When a Ga atom (neighbours O at 1.97, 1.99, 2.00 and 2.00 Å; H at 1.57 Å; nearest metal Ga at 2.99 Å; 1.57 Å from the defect) at interstitial H (charge -1; as H on metal; nearest metals Ga at 1.6 Å, Ga at 2.7 Å, Ga at 2.9 Å, Zn at 3.2 Å and Zn at 3.4 Å) in amorphous multicomponent oxide with In, Ga and Zn cations in a mole ratio of 1:2:1 is calculated with r2SCAN (remark: such values missed their lab check; a learned potential made the glass; usually not the lowest form at this charge), the gallium-71 quadrupolar coupling C_Q is -34.1 MHz and the quadrupolar asymmetry is 0.62.
We ran LAK on r2SCAN geometries on a Ga atom (bonded to 4 O at 1.81 to 1.91 Å) in amorphous oxide of Ga and Zn in the atomic ratio 1:2 (sample 3, generated by quenching, no defect introduced) (remark: such values missed their lab check; a learned potential made the glass) and found that its gallium-71 quadrupolar coupling C_Q is -21.6 MHz.
We ran LAK on r2SCAN geometries on a Ga atom (bonded to 4 O; 3.55 Å from the defect) at an O vacancy holding one H (charge -1; as H on metal; the missing O was bonded to 3 Ga; nearest metals Ga at 1.8 Å, Ga at 1.8 Å, Ga at 2.6 Å, Ga at 3.4 Å and Ga at 3.5 Å) in amorphous oxide of In and Ga in the atomic ratio 1:5 (remark: such values missed their lab check; a learned potential made the glass; metals trap two of the electrons, and in HSE06 such forms are almost never as stable as charge +1; includes a lasting rearrangement of the glass) and found that its gallium-71 quadrupolar coupling C_Q is 17.6 MHz.
We ran LAK on r2SCAN geometries on a Ga atom (bonded to 5 O at 1.87 to 2.16 Å) in amorphous Ga-Zn oxide (Ga:Zn = 5:1) (defect-free, quenched sample 4) (remark: such values missed their lab check; a learned potential made the glass) and found that its gallium-71 quadrupolar coupling C_Q is -17.3 MHz.